{"compound": "Sc₈C₃O", "space_group": "No. 166", "system": "W atom occupying a Sc lattice site (next to 3 C), 1 of 16 replaced", "method": "TM", "remark": "doubtful: it includes the strain energy of another functional's geometry", "substitutional energy [eV]": 0.67}